First-principles data

BaMg2OsH8 (P42/mmc); r2SCAN (remark: has imaginary modes); optical dielectric constant: 4.22; optical index n: 2.05; Δn: 0.093; reflectance R (hν < Eg): 0.119; electronic dipole polarizability: 16.5 Å³ per formula unit; ωLO,max: 1811 cm⁻¹